DFT results

Crystal & Symmetry & Functional & Result \\
\hline
BaAgAuIn & R3m & r²SCAN & zz component of the Ba electric-field-gradient tensor in its principal axis system -9.23 ×10²¹ V/m²; electric field gradient asymmetry η at the barium nucleus 0.00; Ba quadrupolar coupling magnitude 52.7 MHz; highest pure quadrupole resonance frequency of barium 26.3 MHz; zz component of the Ag electric-field-gradient tensor in its principal axis system 12.6 ×10²¹ V/m²; electric field gradient asymmetry η at the silver nucleus 0.00 \\
MgMn2S4 & Imma & r²SCAN & zz component of the Mg electric-field-gradient tensor in its principal axis system -0.32 ×10²¹ V/m²; electric field gradient asymmetry η at the magnesium nucleus 0.32; Mg quadrupolar coupling magnitude 1.55 MHz; highest pure quadrupole resonance frequency of magnesium 0.457 MHz \\
Ac4O4(PO4)Cl & Pmn21 & r²SCAN & zz component of the P electric-field-gradient tensor in its principal axis system 0.73 ×10²¹ V/m²; electric field gradient asymmetry η at the phosphorus nucleus 0.10; zz component of the Cl electric-field-gradient tensor in its principal axis system -4.30 ×10²¹ V/m²; electric field gradient asymmetry η at the chlorine nucleus 0.35; Cl quadrupolar coupling magnitude 8.49 MHz; highest pure quadrupole resonance frequency of chlorine 4.33 MHz \\
Nb3Mn & Immm & r²SCAN & zz component of the Mn electric-field-gradient tensor in its principal axis system 1.81 ×10²¹ V/m²; electric field gradient asymmetry η at the manganese nucleus 0.35; Mn quadrupolar coupling magnitude 14.4 MHz; highest pure quadrupole resonance frequency of manganese 4.23 MHz \\
Nd5O4(TeO3)2Cl3 & C2/m & r²SCAN & zz component of the Te electric-field-gradient tensor in its principal axis system -49.0 ×10²¹ V/m²; electric field gradient asymmetry η at the tellurium nucleus 0.16 \\
Li3SrOsN3 & R-3 & r²SCAN & zz component of the Li electric-field-gradient tensor in its principal axis system -0.10 ×10²¹ V/m²; electric field gradient asymmetry η at the lithium nucleus 0.93; Li quadrupolar coupling magnitude 0.097 MHz; highest pure quadrupole resonance frequency of lithium 0.055 MHz; zz component of the Sr electric-field-gradient tensor in its principal axis system -6.96 ×10²¹ V/m²; electric field gradient asymmetry η at the strontium nucleus 0.04 \\
NbIrZn2 & Pmmn & r²SCAN & zz component of the Nb electric-field-gradient tensor in its principal axis system 7.80 ×10²¹ V/m²; electric field gradient asymmetry η at the niobium nucleus 0.71; Nb quadrupolar coupling magnitude 60.4 MHz; highest pure quadrupole resonance frequency of niobium 9.63 MHz; zz component of the Zn electric-field-gradient tensor in its principal axis system 6.23 ×10²¹ V/m²; electric field gradient asymmetry η at the zinc nucleus 0.63 \\
La2Mg5 & Ibam & r²SCAN & zz component of the La electric-field-gradient tensor in its principal axis system -4.62 ×10²¹ V/m²; electric field gradient asymmetry η at the lanthanum nucleus 0.50; La quadrupolar coupling magnitude 23.0 MHz; highest pure quadrupole resonance frequency of lanthanum 4.81 MHz \\
CuMnCr4Se8 & F-43m & r²SCAN & zz component of the Cu electric-field-gradient tensor in its principal axis system 0.00 ×10²¹ V/m²; zz component of the Mn electric-field-gradient tensor in its principal axis system 0.00 ×10²¹ V/m²; zz component of the Cr electric-field-gradient tensor in its principal axis system -0.61 ×10²¹ V/m²; electric field gradient asymmetry η at the chromium nucleus 0.00; Cr quadrupolar coupling magnitude 2.23 MHz; highest pure quadrupole resonance frequency of chromium 1.12 MHz \\
Sr2Pt4ZnGe3 & P-4m2 & r²SCAN & zz component of the Sr electric-field-gradient tensor in its principal axis system -1.08 ×10²¹ V/m²; electric field gradient asymmetry η at the strontium nucleus 0.64; Sr quadrupolar coupling magnitude 7.93 MHz; highest pure quadrupole resonance frequency of strontium 1.28 MHz; zz component of the Zn electric-field-gradient tensor in its principal axis system 3.16 ×10²¹ V/m²; electric field gradient asymmetry η at the zinc nucleus 0.00 \\
C10H10Br2Cl4N2O2U & C2/m & r²SCAN+rVV10 & zz component of the O electric-field-gradient tensor in its principal axis system -0.34 ×10²¹ V/m²; electric field gradient asymmetry η at the oxygen nucleus 0.03; O quadrupolar coupling magnitude 0.208 MHz; highest pure quadrupole resonance frequency of oxygen 0.062 MHz; zz component of the Br electric-field-gradient tensor in its principal axis system 78.1 ×10²¹ V/m²; electric field gradient asymmetry η at the bromine nucleus 0.21 \\
ErAl2Ge2 & P-3m1 & r²SCAN & zz component of the Al electric-field-gradient tensor in its principal axis system -0.31 ×10²¹ V/m²; electric field gradient asymmetry η at the aluminum nucleus 0.00; Al quadrupolar coupling magnitude 1.12 MHz; highest pure quadrupole resonance frequency of aluminum 0.335 MHz; zz component of the Ge electric-field-gradient tensor in its principal axis system -1.81 ×10²¹ V/m²; electric field gradient asymmetry η at the germanium nucleus 0.00 \\
HfRhAl & P-62m & r²SCAN & zz component of the Hf electric-field-gradient tensor in its principal axis system 10.3 ×10²¹ V/m²; electric field gradient asymmetry η at the hafnium nucleus 0.04; Hf quadrupolar coupling magnitude 837 MHz; highest pure quadrupole resonance frequency of hafnium 179 MHz; zz component of the Al electric-field-gradient tensor in its principal axis system 0.91 ×10²¹ V/m²; electric field gradient asymmetry η at the aluminum nucleus 0.22 \\
Co6ZnAl5 & Cmmm & r²SCAN & zz component of the Zn electric-field-gradient tensor in its principal axis system 0.12 ×10²¹ V/m²; electric field gradient asymmetry η at the zinc nucleus 0.17; Zn quadrupolar coupling magnitude 0.368 MHz; highest pure quadrupole resonance frequency of zinc 0.110 MHz \\
LaFe2GeP & I4mm & r²SCAN & zz component of the La electric-field-gradient tensor in its principal axis system -5.04 ×10²¹ V/m²; electric field gradient asymmetry η at the lanthanum nucleus 0.15; La quadrupolar coupling magnitude 25.1 MHz; highest pure quadrupole resonance frequency of lanthanum 5.37 MHz; zz component of the Fe electric-field-gradient tensor in its principal axis system -0.94 ×10²¹ V/m²; electric field gradient asymmetry η at the iron nucleus 0.08 \\
ferric arsenate (FeAsO4) & P6422 & r²SCAN+U & zz component of the Fe electric-field-gradient tensor in its principal axis system 2.72 ×10²¹ V/m²; electric field gradient asymmetry η at the iron nucleus 0.65; zz component of the As electric-field-gradient tensor in its principal axis system 0.66 ×10²¹ V/m²; electric field gradient asymmetry η at the arsenic nucleus 0.94; As quadrupolar coupling magnitude 4.96 MHz; highest pure quadrupole resonance frequency of arsenic 2.82 MHz \\
Ti3IrGa2 & C2/c & r²SCAN & zz component of the Ga electric-field-gradient tensor in its principal axis system 6.54 ×10²¹ V/m²; electric field gradient asymmetry η at the gallium nucleus 0.56; Ga quadrupolar coupling magnitude 27.1 MHz; highest pure quadrupole resonance frequency of gallium 14.2 MHz \\
NaBeF3 & C2/c & r²SCAN & zz component of the Be electric-field-gradient tensor in its principal axis system -0.39 ×10²¹ V/m²; electric field gradient asymmetry η at the beryllium nucleus 0.63; Be quadrupolar coupling magnitude 0.501 MHz; highest pure quadrupole resonance frequency of beryllium 0.267 MHz \\
C38H30Cl2O2P2Ru & P-1 & r²SCAN+rVV10 & zz component of the Ru electric-field-gradient tensor in its principal axis system 14.4 ×10²¹ V/m²; electric field gradient asymmetry η at the ruthenium nucleus 0.56; Ru quadrupolar coupling magnitude 161 MHz; highest pure quadrupole resonance frequency of ruthenium 45.7 MHz; zz component of the P electric-field-gradient tensor in its principal axis system -6.33 ×10²¹ V/m²; electric field gradient asymmetry η at the phosphorus nucleus 0.06 \\
Cu2ZrTeSeS & C2/m & r²SCAN & zz component of the Se electric-field-gradient tensor in its principal axis system 11.4 ×10²¹ V/m²; electric field gradient asymmetry η at the selenium nucleus 0.78; zz component of the S electric-field-gradient tensor in its principal axis system -7.55 ×10²¹ V/m²; electric field gradient asymmetry η at the sulfur nucleus 0.05; S quadrupolar coupling magnitude 12.7 MHz; highest pure quadrupole resonance frequency of sulfur 6.34 MHz \\
type-II clathrate CsNa2Ge17 & - & r²SCAN & zz component of the Cs electric-field-gradient tensor in its principal axis system 0.00 ×10²¹ V/m²; zz component of the Na electric-field-gradient tensor in its principal axis system -0.02 ×10²¹ V/m² \\
Rb2LiYCl6 & Fm-3m & r²SCAN+rVV10 & zz component of the Rb electric-field-gradient tensor in its principal axis system 0.00 ×10²¹ V/m²; zz component of the Li electric-field-gradient tensor in its principal axis system 0.00 ×10²¹ V/m²; zz component of the Y electric-field-gradient tensor in its principal axis system 0.00 ×10²¹ V/m²; zz component of the Cl electric-field-gradient tensor in its principal axis system 3.57 ×10²¹ V/m²; electric field gradient asymmetry η at the chlorine nucleus 0.00; Cl quadrupolar coupling magnitude 7.05 MHz \\
VPd2Pt9 & P4/mmm & r²SCAN & zz component of the V electric-field-gradient tensor in its principal axis system -2.32 ×10²¹ V/m²; electric field gradient asymmetry η at the vanadium nucleus 0.00; V quadrupolar coupling magnitude 2.91 MHz; highest pure quadrupole resonance frequency of vanadium 0.625 MHz; zz component of the Pd electric-field-gradient tensor in its principal axis system -1.68 ×10²¹ V/m²; electric field gradient asymmetry η at the palladium nucleus 0.00 \\
NbPd6Bi & P4/mmm & r²SCAN & zz component of the Nb electric-field-gradient tensor in its principal axis system -0.20 ×10²¹ V/m²; electric field gradient asymmetry η at the niobium nucleus 0.00; Nb quadrupolar coupling magnitude 1.56 MHz; highest pure quadrupole resonance frequency of niobium 0.260 MHz; zz component of the Bi electric-field-gradient tensor in its principal axis system 2.70 ×10²¹ V/m²; electric field gradient asymmetry η at the bismuth nucleus 0.00 \\